DFT results

At the GFN1-xTB (tight binding) level, tetragonal Ag$_{3}$CuCl$_{4}$ (I$\bar{4}$2m) (under biaxial strain of +3.6% in the (100) plane) shows a strain energy of 4.547 meV per atom and an average in-plane stress (σ$_{xx}$ + σ$_{yy}$)/2 (tensile > 0) of 0.833 GPa.

At the SevenNet-0 (machine-learned potential) level, tetragonal FeNiZn$_{2}$ (P4/mmm) (remark: doubtful: it relaxed to a cell whose proportions differ from the given one's by over 8%) shows an isotropic shear modulus μ (Hill approximation) of 43.26 GPa, a VRH Young's modulus of 117.2 GPa, an elastic modulus C$_{11}$ of 229.9 GPa, an elastic modulus C$_{12}$ of 104.8 GPa, an elastic modulus C$_{13}$ of 105.4 GPa and an elastic modulus C$_{33}$ of 147.8 GPa.

At the TM level, tetragonal MnFe$_{2}$Co$_{3}$ (P4/mmm) (under biaxial strain of -2.4% in the (110) plane) shows a D(E) averaged from about 0.2 eV below to about 0.2 eV above E$_{F}$ of 0.334 states/eV per atom, a spin polarization near the Fermi level of 29.56 % and a largest single-site spin moment (m$_{max}$) of 3.134 μB.

According to r2SCAN, CaAuZn2Sn (I4mm) (on the lattice of CaAuZn2Ge) has a lowest zone-center optical phonon frequency (negative if imaginary) of 36.93 1/cm.

According to r2SCAN+SOC, BaSrCdCl6 (Imm2) (remark: doubtful) has a hole eff. mass (directional harmonic avg.) of 1.590 m_e.

At the MACE-MPA-0 (machine-learned potential) level, monoclinic CdZn$_{4}$O$_{5}$ (C2/m) (remark: without LO-TO splitting) shows a maximum zone-center phonon frequency (no LO-TO splitting) of 478 1/cm.

At the optPBE-vdW level, monoclinic K$_{4}$Li$_{4}$Te$_{3}$Se (Pm) shows a V/N of 28 A^3/atom.

According to HISS, rhombohedral Sr$_{2}$Ir$_{3}$Ge (R$\bar{3}$m) has a calculated band gap of 0.0 eV.

At the HSE06+D3 level, trigonal AlAsGeSe (P3m1) shows a volumetric mass density of 4.214 g cm⁻³, an avg. NN distance r$_{NN}$ of 2.442 Å, a lattice parameter a of 3.763 Å, a c-axis lattice parameter of 8.146 Å and a mean distance between the germanium site and the 4 closest atoms of 2.450 Å.

At the OFR2 level, tetragonal Zn$_{2}$Cu (P4/nmm) shows a D(E) averaged from about 0.2 eV below to about 0.2 eV above E$_{F}$ of 0.215 states/eV per atom.

At the r2SCAN level, monoclinic Sn$_{5}$GeSi$_{3}$C (Cm) (under biaxial strain of -4.5% in the (001) plane) shows a lattice parameter a of 20.51 Å, a b-axis lattice constant of 3.938 Å, a c-axis lattice parameter of 6.040 Å, a volumetric mass density of 5.376 g cm⁻³, an avg. NN distance r$_{NN}$ of 2.355 Å and a smallest first-neighbour distance of silicon of 2.336 Å.

At the SCAN level, rhombohedral Mg$_{4}$TeO$_{7}$ (R3) (remark: doubtful: it includes the strain energy of another functional's geometry) shows an enthalpy of mixing ΔH$_{mix}$ from the Pa$\bar{3}$ end members MgO$_{2}$ and MgTe$_{2}$ of 266.6 meV per atom.